Computed values

Within DFT (PBEsol), In3Ga3N4As2 [P3m1] is found to have an average DOS within approximately ±0.4 eV of the Fermi level of 0.171 states/eV per atom.